CuAu-type AIS, temperature: 300, mass of: Ag, mass: 63.5 by Boltzmann equation in r²SCAN, with Ag's mass set to 63.5 -> relative coherence contribution to the lattice thermal conductivity at 300 K (BTE, r2SCAN, one element's mass changed) 5.32 %, four-phonon contribution to the total scattering rate of heat-carrying phonons at 300 K with one element's mass modified (BTE, r2SCAN) 45.3 %, mean free path Λ50 at which the normalized cumulative κ_lat reaches 0.5 (r²SCAN BTE, one element's mass modified, T = 300 K) 10.2 nm, lattice thermal conductivity along the a axis at 300 K from the Boltzmann transport equation in r2SCAN with the atomic mass of one element changed 1.91 W/m·K, b-axis lattice thermal conductivity at 300 K (BTE, r2SCAN) with the atomic mass of one element changed 1.91 W/m·K, r²SCAN Boltzmann transport lattice thermal conductivity κ_lat along c at 300 K with an artificial mass for one element 1.22 W/m·K
hexagonal LaHI2 (P63/mmc), temperature: 300, mass of: H, mass: 79.9 by Boltzmann equation in r²SCAN+rVV10, with H's mass set to 79.9 -> relative coherence contribution to the lattice thermal conductivity at 300 K (BTE, r2SCAN, one element's mass changed) 1.39 %, four-phonon contribution to the total scattering rate of heat-carrying phonons at 300 K with one element's mass modified (BTE, r2SCAN) 6.4 %, mean free path Λ50 at which the normalized cumulative κ_lat reaches 0.5 (r²SCAN BTE, one element's mass modified, T = 300 K) 26.0 nm, lattice thermal conductivity along the a axis at 300 K from the Boltzmann transport equation in r2SCAN with the atomic mass of one element changed 4.31 W/m·K, b-axis lattice thermal conductivity at 300 K (BTE, r2SCAN) with the atomic mass of one element changed 4.31 W/m·K, r²SCAN Boltzmann transport lattice thermal conductivity κ_lat along c at 300 K with an artificial mass for one element 0.86 W/m·K
tetragonal Ga2GeTe (I-42d), temperature: 300, mass of: Te, mass: 72.6 by Boltzmann equation in r²SCAN+rVV10, with Te's mass set to 72.6 -> relative coherence contribution to the lattice thermal conductivity at 300 K (BTE, r2SCAN, one element's mass changed) 1.52 %, four-phonon contribution to the total scattering rate of heat-carrying phonons at 300 K with one element's mass modified (BTE, r2SCAN) 10.9 %, mean free path Λ50 at which the normalized cumulative κ_lat reaches 0.5 (r²SCAN BTE, one element's mass modified, T = 300 K) 117.5 nm, lattice thermal conductivity along the a axis at 300 K from the Boltzmann transport equation in r2SCAN with the atomic mass of one element changed 11.57 W/m·K, b-axis lattice thermal conductivity at 300 K (BTE, r2SCAN) with the atomic mass of one element changed 11.57 W/m·K, r²SCAN Boltzmann transport lattice thermal conductivity κ_lat along c at 300 K with an artificial mass for one element 10.54 W/m·K
Na2ZnSiO4 (Pc), temperature: 300, mass of: Na, mass: 107.9 by Boltzmann equation in r²SCAN, with Na's mass set to 107.9 -> relative coherence contribution to the lattice thermal conductivity at 300 K (BTE, r2SCAN, one element's mass changed) 6.24 %, four-phonon contribution to the total scattering rate of heat-carrying phonons at 300 K with one element's mass modified (BTE, r2SCAN) 13.5 %, mean free path Λ50 at which the normalized cumulative κ_lat reaches 0.5 (r²SCAN BTE, one element's mass modified, T = 300 K) 75.9 nm, lattice thermal conductivity along the a axis at 300 K from the Boltzmann transport equation in r2SCAN with the atomic mass of one element changed 3.34 W/m·K, b-axis lattice thermal conductivity at 300 K (BTE, r2SCAN) with the atomic mass of one element changed 2.75 W/m·K, r²SCAN Boltzmann transport lattice thermal conductivity κ_lat along c at 300 K with an artificial mass for one element 4.13 W/m·K
orthorhombic Al2Se2S (Imm2), temperature: 300, mass of: S, mass: 79.0 by Boltzmann equation in r²SCAN, with S's mass set to 79 -> relative coherence contribution to the lattice thermal conductivity at 300 K (BTE, r2SCAN, one element's mass changed) 0.59 %, four-phonon contribution to the total scattering rate of heat-carrying phonons at 300 K with one element's mass modified (BTE, r2SCAN) 14.9 %, mean free path Λ50 at which the normalized cumulative κ_lat reaches 0.5 (r²SCAN BTE, one element's mass modified, T = 300 K) 62.9 nm, lattice thermal conductivity along the a axis at 300 K from the Boltzmann transport equation in r2SCAN with the atomic mass of one element changed 16.13 W/m·K, b-axis lattice thermal conductivity at 300 K (BTE, r2SCAN) with the atomic mass of one element changed 8.72 W/m·K, r²SCAN Boltzmann transport lattice thermal conductivity κ_lat along c at 300 K with an artificial mass for one element 7.36 W/m·K
monoclinic lead selenohypodiphosphate (Pb2P2Se6) (P21/c), temperature: 300, mass of: Pb, mass: 118.7 by Boltzmann equation in r²SCAN+rVV10, with Pb's mass set to 118.7 -> relative coherence contribution to the lattice thermal conductivity at 300 K (BTE, r2SCAN, one element's mass changed) 33.97 %, four-phonon contribution to the total scattering rate of heat-carrying phonons at 300 K with one element's mass modified (BTE, r2SCAN) 23.4 %, mean free path Λ50 at which the normalized cumulative κ_lat reaches 0.5 (r²SCAN BTE, one element's mass modified, T = 300 K) 12.4 nm, lattice thermal conductivity along the a axis at 300 K from the Boltzmann transport equation in r2SCAN with the atomic mass of one element changed 0.47 W/m·K, b-axis lattice thermal conductivity at 300 K (BTE, r2SCAN) with the atomic mass of one element changed 0.43 W/m·K, r²SCAN Boltzmann transport lattice thermal conductivity κ_lat along c at 300 K with an artificial mass for one element 0.53 W/m·K
tetragonal Ga2GeO5 (I41/amd), temperature: 300, mass of: O, mass: 4.0 by Boltzmann equation in r²SCAN, with O's mass set to 4 -> relative coherence contribution to the lattice thermal conductivity at 300 K (BTE, r2SCAN, one element's mass changed) 10.42 %, four-phonon contribution to the total scattering rate of heat-carrying phonons at 300 K with one element's mass modified (BTE, r2SCAN) 14.1 %, mean free path Λ50 at which the normalized cumulative κ_lat reaches 0.5 (r²SCAN BTE, one element's mass modified, T = 300 K) 9.1 nm, lattice thermal conductivity along the a axis at 300 K from the Boltzmann transport equation in r2SCAN with the atomic mass of one element changed 8.05 W/m·K, b-axis lattice thermal conductivity at 300 K (BTE, r2SCAN) with the atomic mass of one element changed 8.05 W/m·K, r²SCAN Boltzmann transport lattice thermal conductivity κ_lat along c at 300 K with an artificial mass for one element 2.53 W/m·K
orthorhombic InMg2SbN4 (Pmn21), temperature: 300, mass of: Mg, mass: 118.0 by Boltzmann equation in r²SCAN, with Mg's mass set to 118 -> relative coherence contribution to the lattice thermal conductivity at 300 K (BTE, r2SCAN, one element's mass changed) 0.34 %, four-phonon contribution to the total scattering rate of heat-carrying phonons at 300 K with one element's mass modified (BTE, r2SCAN) 4.0 %, mean free path Λ50 at which the normalized cumulative κ_lat reaches 0.5 (r²SCAN BTE, one element's mass modified, T = 300 K) 237.4 nm, lattice thermal conductivity along the a axis at 300 K from the Boltzmann transport equation in r2SCAN with the atomic mass of one element changed 48.09 W/m·K, b-axis lattice thermal conductivity at 300 K (BTE, r2SCAN) with the atomic mass of one element changed 41.44 W/m·K, r²SCAN Boltzmann transport lattice thermal conductivity κ_lat along c at 300 K with an artificial mass for one element 50.62 W/m·K